Simulation summary

DFT (r2SCAN) run on Sr₇Nb₂O₁₂ (R-3), (10-14) surface (remark: on (10−14), with the saddle 0.16 eV below the gas) finished: dissociative adsorption barrier of gas-phase H₂ (r2SCAN) = 0 eV
DFT (r2SCAN) run on Tl₂Bi₃Te₅ (R-3m) finished: bulk modulus K = 32 GPa
DFT (r2SCAN) run on CsRbBa₂Hf₂Ta₂O₁₂ (P-4m2) finished: magnetic moment = 0.00 μB/atom
the study of doping limits (r2SCAN, against HSE06's band edges) run on MgAl4SiAs6 (I-42d) finished: p-type doping limit relative to the valence band maximum = 0.86 eV, n-type doping limit below the conduction band minimum = 0.72 eV, lower of the n-type and p-type doping limits = 0.72 eV
hybrid DFT (HSE06) run on HfTa₂O₇ (Cm) finished: calculated direct band gap = 4.62 eV
DFT (r2SCAN) run on La8Ta6SiTeO32 (P1), (100) surface finished: surface energy = 0.85 J/m²
DFT (r2SCAN) run on MgSnS₂ (Pnma) finished: E_form = -1.03 eV atom⁻¹
hybrid DFT (HSE06) run on Sr₉As₁₆Te₉ (Pmn2₁) finished: calculated E_gap = 0.83 eV
DFT (r2SCAN) run on Bi2(SO4)3 (C2/c) finished: shear modulus = 28 GPa, Young modulus = 69 GPa
DFT (r2SCAN) run on Co₆Pt₁₈BP₃ (P4/mmm) finished: mass density = 16.34 g/cm^3, formation energy with respect to competing phases = 35 meV per atom, cohesive energy per atom = 5.49 eV atom⁻¹, DOS(EF) = 0.34 per eV per atom
DFT (r2SCAN) run on RbY₂AsS₂ (P-3m1) finished: calculated E_gap = 1.07 eV
optB86b-vdW run on Bi₂SnO₄ (I4/mmm) finished: V/N = 18.1 Å3/atom
DFT (r2SCAN) run on Y₃ScO₆ (Ia-3), (111) surface finished: ionization energy = 5.73 eV
DFT (r2SCAN) run on Ta₄Ni₂Rh₃Ir₇ (P-4m2) finished: mass density = 18.10 g/cm^3, formation energy with respect to competing phases = 10 meV per atom, cohesive energy per atom = 7.36 eV atom⁻¹, DOS(EF) = 0.45 per eV per atom
DFT (r2SCAN) run on CdZn₃As₄O₁₄ (P2₁) finished: shear modulus = 38 GPa, Young modulus = 100 GPa
DFT (r2SCAN) run on niobium(III) oxide (Nb₂O₃) (R-3), (21-34) surface finished: surface energy = 1.33 J/m²
DFT (r2SCAN) run on SnSiO₃ (R-3) finished: V/N = 14.2 Å3/atom
DFT (r2SCAN) run on Nb₂Be₁₇ (R-3m) finished: shear modulus = 162 GPa, Young modulus = 354 GPa [measured: shear modulus 143 GPa (hR19), Young's modulus 320 GPa (hR19)]
r2SCAN+rVV10 run on Ba2Pb6La4V5S22 (P-1) finished: V/N = 23.2 Å3/atom
hybrid DFT (HSE06) run on KNaAl₂Te₂Se₂ (C2/c) finished: calculated direct band gap = 2.97 eV, calculated fundamental gap including spin–orbit effects = 2.82 eV
r2SCAN+rVV10 run on Hg₆SiSe₈ (P-42m) finished: mass density = 7.32 g/cm^3, formation energy with respect to competing phases = 27 meV per atom, cohesive energy per atom = 2.34 eV atom⁻¹
r2SCAN+rVV10 run on KTeOF₅ (P1) finished: mass density = 4.00 g/cm^3, formation energy with respect to competing phases = 2 meV per atom, cohesive energy per atom = 3.63 eV atom⁻¹
DFT (r2SCAN) run on Ca2AlSbO6 (R-3), (11-20) surface finished: surface energy = 1.54 J/m²
r2SCAN+rVV10 run on AgCuMgSiTe3Se (Pc) finished: mass density = 5.18 g/cm^3, formation energy with respect to competing phases = 59 meV per atom, cohesive energy per atom = 3.40 eV atom⁻¹